Simulation summary

compound & system & theory & remark & log10 of the uptake selectivity for Ru(0001) over SiOCH (ratio of rates) at 150 °C & log10 of the uptake selectivity for Ru(0001) over SiOCH (ratio of rates) at 250 °C & log10 of the uptake selectivity for Ru(0001) over SiOCH (ratio of rates) at 350 °C \\
\hline
uncovered Ru(0001) compared with a SiOCH surrogate, methylated amorphous SiO$_{2}$ carrying 2.8 Si-bound CH$_{3}$ and 1.4 OH per nm² & initial uptake of RuO4 after the inhibitor bis(dimethylamino)dimethylsilane (100 Pa; a layer with a one-molecule gap in each cell wherever it stays, which leaves SiOCH with none), precursor at 10 Pa & transition-state theory on rev-vdW-DF2//r2SCAN+rVV10 (no better than guessing on published processes) & this method missed its lab check on sticking probabilities; first steps on ideal surfaces, not a film's selectivity; one patch of a glass that a learned potential made; the slab may have a lower form; this approach missed its lab check on selectivity; uptake on Ru(0001) may be too high; uptake on SiOCH may be too low & 13.8 & 11.9 & 10.6 \\